DFT (r2SCAN) predicts that ordered Al-for-W substitution (1 per 16 W sites) in W [Im-3m, No. 229] (charge-neutral W15Al cell with Pm-3m symmetry, uniaxial tensile loading along [100], all other stress components relaxed to zero) has a transverse strain along [010] at 1% tensile strain of -0.3 %, a transverse strain along [010] at 2.5% tensile strain of -0.7 %, a transverse strain along [010] at 5% tensile strain of -1.4 %, a transverse strain along [010] at 7.5% tensile strain of -2.1 %, a transverse strain along [010] at 10% tensile strain of -2.9 % and a transverse strain along [010] at 12.5% tensile strain of -3.7 %.
DFT (r2SCAN) gives ordered Sb-for-Ge substitution (1 per 16 Ge sites) in Ge [Fd-3m, No. 227] (electrically neutral R3m cell of Ge15Sb, tensile test along [111], fully relaxed apart from the imposed strain) a transverse strain along [1-10] at 1% tensile strain of -0.3 %, a transverse strain along [1-10] at 2.5% tensile strain of -0.6 %, a transverse strain along [1-10] at 5% tensile strain of -1.0 %, a transverse strain along [1-10] at 7.5% tensile strain of -1.3 %, a transverse strain along [1-10] at 10% tensile strain of -1.6 % and a transverse strain along [1-10] at 12.5% tensile strain of -1.8 %.
DFT (r2SCAN) gives N1 Zr1 [Fm-3m, No. 225] (tensile axis ∥ [211], all other σ_ij = 0) a transverse strain along [01-1] at 1% tensile strain of -0.2 %, a transverse strain along [01-1] at 2.5% tensile strain of -0.5 %, a transverse strain along [01-1] at 5% tensile strain of -1.0 %, a transverse strain along [01-1] at 7.5% tensile strain of -1.5 %, a transverse strain along [01-1] at 10% tensile strain of -1.9 % and a transverse strain along [01-1] at 12.5% tensile strain of -2.3 %.
DFT (r2SCAN) gives As1 In1 [F-43m, No. 216] (uniaxial tension along [111] superimposed on a constant hydrostatic pressure of 4 GPa, other stress components relaxed, stress and strain relative to the hydrostatic state) a transverse strain along [1-10] at 1% tensile strain of -0.3 %, a transverse strain along [1-10] at 2.5% tensile strain of -0.7 %, a transverse strain along [1-10] at 5% tensile strain of -1.3 %, a transverse strain along [1-10] at 7.5% tensile strain of -1.8 %, a transverse strain along [1-10] at 10% tensile strain of -2.3 % and a transverse strain along [1-10] at 12.5% tensile strain of -2.7 %.